ScZr2Pd3 (space group P4/mmm)
functional: r2SCAN
orbital-resolved DOS at E$_F$ for Sc 3d (eV⁻¹ per Sc atom): 0.66
orbital-resolved DOS at E$_F$ for Zr 4d (eV⁻¹ per Zr atom): 1.25
orbital-resolved DOS at E$_F$ for Pd 4d (eV⁻¹ per Pd atom): 0.27

Y$_3$CTe$_2$ (space group #15)
functional: r²SCAN+rVV10
Te 5p-band center vs. E$_F$ (occupied states): -4.10 eV

CoMnCr$_2$Se$_6$ (space group #146)
functional: r2SCAN
EFG tensor eigenvalue V$_{zz}$ for Co: -0.16 ×10²¹ V/m²
EFG asymmetry parameter η at the Co site: 0.00
Co NQCC (absolute value): 1.60 MHz
maximum cobalt nuclear quadrupole resonance (NQR) frequency: 0.344 MHz
EFG tensor eigenvalue V$_{zz}$ for Mn: -0.02 ×10²¹ V/m²

kalininite (zinc thiochromite)
functional: r²SCAN shifted to the HSE06 gap
static refractive index n(0): 2.78
electronic dielectric constant: 7.70
real refractive index (589 nm): 3.09
energy at which direct absorption first reaches 1 per micrometre: 2.39 eV
calculated absorption onset relative to the band gap: 0.71 eV
energy at which direct absorption first reaches 10 per micrometre: 2.82 eV

Bi$_3$Se$_4$ (space group #166)
functional: r²SCAN+rVV10
6s-projected electron count per Bi site in the occupied bands: 2.0
Bi 6s-band center vs. E$_F$ (occupied states): -11.52 eV
6p-projected electron count per Bi site in the occupied bands: 2.4
4p-projected electron count per Se site in the occupied bands: 4.5
Se 4p-band center vs. E$_F$ (occupied states): -3.67 eV

RhAsP (space group #4)
functional: r²SCAN shifted to the HSE06 gap
calculated absorption onset relative to the band gap: 0.23 eV
energy at which direct absorption first reaches 10 per micrometre: 1.38 eV
direct absorption coefficient at 589 nm: 32 per μm
ideal solar cell efficiency η (thickness L = 0.5 μm, direct absorption): 23.2 %

Na5EuTaP4 (space group Cc)
functional: r2SCAN
calculated minimum direct band gap: 0.25 eV
calculated SOC-corrected band gap: 0.08 eV

Ni3Au2Al2 (space group R-3m)
functional: r2SCAN
EFG tensor eigenvalue V$_{zz}$ for Al: 2.27 ×10²¹ V/m²
EFG asymmetry parameter η at the Al site: 0.00
Al NQCC (absolute value): 8.06 MHz
maximum aluminum nuclear quadrupole resonance (NQR) frequency: 2.42 MHz

ZrNb3O6 (space group R-3)
functional: GW (G₀W₀@r²SCAN)
calculated minimum direct band gap: 2.17 eV
spectral weight of the quasiparticle peak at the VBM: 0.75
spectral weight of the quasiparticle peak at the CBM: 0.76
calculated SOC-corrected band gap: 1.95 eV
calculated minimum direct band gap with spin-orbit coupling: 2.16 eV

BaNp$_2$S$_4$ (space group #63)
functional: r²SCAN+rVV10
orbital-resolved DOS at E$_F$ for Ba 5d (eV⁻¹ per Ba atom): 0.012
orbital-resolved DOS at E$_F$ for Np 6d (eV⁻¹ per Np atom): 0.016
orbital-resolved DOS at E$_F$ for Np 5f (eV⁻¹ per Np atom): 0.18
orbital-resolved DOS at E$_F$ for S 3p (eV⁻¹ per S atom): 0.020

Co3FeSe4 (space group Cm)
functional: r2SCAN
net spin moment: 0.1 μB/atom

phosphorus(III) iodide (space group #173)
functional: r²SCAN+rVV10
valence-band separation E$_{v1}$ − E$_{v2}$: 0.00 eV

AgAu4Ga (space group Imma)
functional: r2SCAN
density of states at the Fermi level: 0.29 per eV per atom

Cs3Zr7BCl20 (space group R-3c)
functional: r²SCAN+rVV10
effective mass of electrons in the (001) plane: 14 m₀

ZrMn$_2$Si$_2$ (space group #139)
functional: r2SCAN
L*: 77
CIE a*: 0.00
CIE 1976 b* coordinate: 7
CIELAB chroma: 7

La$_2$ScRh$_4$Si$_3$ (space group #115)
functional: r2SCAN
reflectivity for light of wavelength 450 nm: 43 %
reflectivity for light of wavelength 550 nm: 45 %
reflectivity for light of wavelength 633 nm: 45 %
reflectivity for light of wavelength 650 nm: 44 %

C$_{22}$H$_{18}$O$_8$Zn (space group #5)
functional: r²SCAN+rVV10
elastic constant C$_{44}$: 8.6 GPa
elastic constant C$_{55}$: 4.4 GPa
elastic constant C$_{66}$: 2.9 GPa
elastic constant C$_{15}$: 2.9 GPa
elastic constant C$_{25}$: -1.4 GPa
elastic constant C$_{35}$: -0.9 GPa

C$_9$H$_8$F$_7$NSi (space group #2)
functional: r²SCAN+rVV10
volume: 10 Å3/atom

Sr8Au2P (space group P-1)
functional: r2SCAN
EFG tensor eigenvalue V$_{zz}$ for P: 0.82 ×10²¹ V/m²
EFG asymmetry parameter η at the P site: 0.72

Ag$_3$Bi$_3$ZrS$_8$ (space group #166)
functional: r2SCAN
valence-band separation E$_{v1}$ − E$_{v2}$: 0.20 eV

RaMnAm$_2$S$_5$ (space group #140)
functional: HSE06
calculated minimum direct band gap: 0.98 eV

BaGd$_2$Si$_3$O$_{10}$ (space group #11)
functional: r2SCAN
average Bader charge of Ba: 1.67 e
average Bader charge of Gd: 2.23 e
average Bader charge of Si: 3.32 e
average Bader charge of O: -1.61 e

La$_6$N$_3$S$_4$Cl (space group #62)
functional: r2SCAN
calculated minimum direct band gap: 1.56 eV

SrAgZnGe2 (space group I-4m2)
functional: r2SCAN
Ge NQCC (absolute value): 24.6 MHz
maximum germanium nuclear quadrupole resonance (NQR) frequency: 4.06 MHz